Computed values

compound  space group  method  remark  ΔE_mix vs. Fm-3m Cs2SnI6 and Fm-3m Rb2SnI6 [meV per atom]
CsRbSnI6  F-43m  DFT (PBE)  doubtful: the cell and its end members may not have kept one structure  0.450